First-principles data

r2SCAN+rVV10 predicts that KLi2Tl3I6 (potassium lithium thallium iodide) (C2/m) has a volume per atom of 36.9 Å³/atom. r2SCAN meta-GGA gives Ca5As3H (P6_3/mcm) a volume per atom of 22.8 Å³/atom. r2SCAN meta-GGA gives CeWO5 (cerium tungsten oxide) (C2/c) a volume per atom of 14.1 Å³/atom. r2SCAN meta-GGA predicts that SrLaAgGe (strontium lanthanum silver germanide) (F-43m) has a volume per atom of 27.6 Å³/atom. r2SCAN+U predicts that Rb6CeCl8 (rubidium cerium chloride) (Fm-3m) has a volume per atom of 39.3 Å³/atom. r2SCAN meta-GGA gives AgH3F4 (R-3c) a volume per atom of 10.0 Å³/atom. r2SCAN+rVV10 predicts that Tl4Y3InS8 (thallium yttrium indium sulfide) (R-3m) has a volume per atom of 25.4 Å³/atom. r2SCAN+rVV10 predicts that Sr3In2As4 (strontium indium arsenide) (C2/c) has a volume per atom of 28.9 Å³/atom. r2SCAN meta-GGA gives intermetallic ScHf2Ti3 (P-62m) a volume per atom of 20.1 Å³/atom. r2SCAN meta-GGA predicts that CuAm3GeS7 (P6_3) has a volume per atom of 21.5 Å³/atom. r2SCAN meta-GGA predicts that K2Am2Ti3O10 (Fmm2) has a volume per atom of 13.0 Å³/atom. r2SCAN meta-GGA gives Ti8InSb2 (titanium indium antimonide) (C2/m) a volume per atom of 18.6 Å³/atom. r2SCAN meta-GGA gives intermetallic Rh2Ir2Cu (P-3m1) a volume per atom of 13.6 Å³/atom. r2SCAN+rVV10 predicts that K5AgP2 (potassium silver phosphide) (P6_3/mmc) has a volume per atom of 32.0 Å³/atom. r2SCAN+rVV10 predicts that intermetallic RuIrBi6 (C2/m) has a volume per atom of 28.3 Å³/atom. r2SCAN+rVV10 gives Rb4LaY3Te8 (rubidium lanthanum yttrium telluride) (R-3m) a volume per atom of 37.7 Å³/atom. r2SCAN+rVV10 predicts that Bi2SbS4Cl (C2/m) has a volume per atom of 23.8 Å³/atom. r2SCAN+rVV10 predicts that Cs2SrCuBr6 (cesium strontium copper bromide) (P4/mmm) has a volume per atom of 34.9 Å³/atom. r2SCAN+rVV10 gives Na2PbUTe4 (sodium lead uranium telluride) (P2/m) a volume per atom of 32.7 Å³/atom. r2SCAN meta-GGA predicts that Nb4W2Ge3C3 (C2/c) has a volume per atom of 13.9 Å³/atom. r2SCAN+rVV10 gives K2CrPu2Se6 (potassium chromium plutonium selenide) (C2/m) a volume per atom of 29.4 Å³/atom. r2SCAN+rVV10 gives intermetallic Cs3AlBi2 (Ibam) a volume per atom of 46.0 Å³/atom. r2SCAN meta-GGA predicts that Sr2Pt4GeSi3 (P-4m2) has a volume per atom of 18.6 Å³/atom. r2SCAN meta-GGA gives intermetallic Mo2Zn9Ga3 (P-3m1) a volume per atom of 15.8 Å³/atom.